At the r²SCAN level, inverse perovskite Sc3InN shows a lattice constant a of 4.455 Å. As measured, it has a = 4.448 Å (cubic).